Computed values

tetragonal Cu3ZnTe4 (copper zinc telluride) [I-42m] was studied in r2SCAN, where its magnetization M equals 0.0 μ_B/atom. hexagonal Ca4CdSi7 (calcium cadmium silicide) [P-6m2] was studied in r2SCAN, where its V/N equals 21 A^3/atom. Within r2SCAN, triclinic intermetallic Fe4Ni3 (02-1) [P-1] is found to have a vacuum work function of 4.9 eV. Within r2SCAN, orthorhombic Cu2SbTeSe2 [Imm2] is found to have a formation energy of -0.1 eV per atom.